Simulation summary

HSE06 gives cubic ordered KBaAs$_{0.25}$P$_{0.75}$ (P-43m, no. 215) (remark: doubtful: it includes the strain energy of another functional's geometry) a ΔH$_{mix}$ relative to KBaP (F-43m) and KBaAs (F-43m) of 1.059 meV per atom.

LDA gives cubic intermetallic VCo (Pm-3m, no. 221) a DOS near E$_F$ (about ±0.2 eV) of 1.584 states/eV per atom, an average v$_F$ of 2.370 10⁵ m/s, a spin polarization near E$_F$ of 23.62 % and a largest local spin magnetic moment μ$_{spin}$ of 0.969 Bohr magnetons.

PBEsol gives CdZn2S3 (I-4m2) (+3% biaxial strain in the (001) plane) an E$_{strain}$ of 7.805 meV per atom and a mean in-plane normal stress in the tension-positive convention of 2.048 GPa.

OFR2 predicts that orthorhombic intermetallic NiAuIn (Imma, no. 74) (+3% axial strain in the [010] direction) has a mean atomic volume of 18 Å³/atom.

PBEsol predicts that monoclinic Y$_2$H$_2$O$_2$SeS (Pm, no. 6) (fixed In$_2$H$_2$O$_2$SeS cell) (remark: without LO-TO splitting) has a highest optical phonon frequency at Γ of 3094 1/cm.

MACE-MPA-0 (machine-learned potential) gives orthorhombic Ti$_3$Fe$_3$Ir$_3$In$_2$Ga (Imm2, no. 44) a Voigt–Reuss–Hill shear modulus of 60.09 GPa, a Hill-averaged Young's modulus of 160.5 GPa, a highest zone-center phonon frequency of the computed cell of 229.1 1/cm, a ΔH$_{mix}$ relative to TiFeIrGa (F-43m) and TiFeIrIn (F-43m) of 8.102 meV per atom, a Voigt-Reuss-Hill Poisson ratio ν$_{VRH}$ of 0.335 and a longitudinal sound velocity v$_l$ (polycrystalline) of 4.672 km s⁻¹.

r²SCAN predicts that SrCu2Se2 (I4/mmm) (remark: doubtful) has a hole effective mass (harmonic mean over directions) of 1.436 mₑ.

LDA gives trigonal Ca$_2$GeSe$_3$ (P-3m1, no. 164) an electron effective mass m* of 0.22 mₑ.

GFN1-xTB (tight binding) gives trigonal WZr$_2$S$_3$Se$_3$ (P3m1, no. 156) (remark: doubtful: it relaxed to a cell whose proportions differ from the given one's by over 8%) a mean atomic volume of 21 Å³/atom.

SevenNet-0 (machine-learned potential) gives orthorhombic strontium manganese oxide Sr$_2$MnO$_3$ (Immm, no. 71) (+1% axial strain in the [010] direction) an E$_{strain}$ of 0.547 meV per atom and a stress along the uniaxial loading direction (positive for tension) of 1.099 GPa.

LDA predicts that orthorhombic ordered Mg$_{0.5}$Hg$_{0.25}$Zn$_{0.25}$Te (Pmm2, no. 25) (+1.6% biaxial strain in (100), no Poisson relaxation) has a computed band gap E$_g$ of 0.8 eV.

LDA predicts that orthorhombic ordered Sr$_{0.5}$Ca$_{0.5}$HfO$_3$ (Imm2, no. 44) has a mean atomic volume of 13 Å³/atom.

r²SCAN predicts that Hf2WIn (P4/mmm) has a DOS near E$_F$ (about ±0.2 eV) of 0.450 states/eV per atom, an average v$_F$ of 4.977 10⁵ m/s, a Voigt–Reuss–Hill shear modulus of 67.78 GPa, a Hill-averaged Young's modulus of 175.3 GPa, an elastic stiffness coefficient c$_{11}$ of 229.4 GPa and an elastic stiffness coefficient c$_{12}$ of 111.6 GPa.

PBEsol predicts that Zr2CSi (Pmn21) has a lowest Γ-point phonon frequency excluding acoustic modes (imaginary reported as negative) of 95.17 1/cm.

r2SCAN+D3(BJ)-ATM gives orthorhombic potassium zirconium fluoride KZrF$_5$ (Immm, no. 71) a computed band gap E$_g$ of 6.8 eV.

r2SCAN+D3(BJ) gives triclinic WSCl$_4$ (P-1, no. 2) (at 1 GPa) a lowest Γ-point phonon frequency excluding acoustic modes (imaginary reported as negative) of 51.57 1/cm.